Calculated properties

Ga4Co2Ba (No. 65) by r2SCAN meta-GGA → formation energy -0.1 eV per atom
L21 CrRu2Si by DFT-LDA → formation energy -0.4 eV per atom
MnZn3O4 (No. 160) by r2SCAN+U+rVV10 → formation energy -1.7 eV per atom
SrTc2O8 (I-4) by DFT (PBE) → formation energy -1.9 eV per atom
Ti3La2O9 (No. 164) by r2SCAN meta-GGA → formation energy -3.5 eV per atom
Ni3SnC (Pm-3m) by r2SCAN meta-GGA → formation energy 0.1 eV per atom
TiLa2CaO6 (No. 14) by r2SCANh → formation energy -3.6 eV per atom
NaFe11O16 (P1) by r2SCAN+U → formation energy -1.7 eV per atom
Li2CoMnO4 (Imma) by r2SCAN+U → formation energy -1.9 eV per atom
Gd2CBr2 (R-3m) by r2SCAN+rVV10 → formation energy -1.5 eV per atom
Li13Sb3Te2 (No. 12) by r2SCAN+rVV10 → formation energy -0.9 eV per atom
Co2Fe3Si3 (No. 193) by DFT (PBE) → formation energy -0.4 eV per atom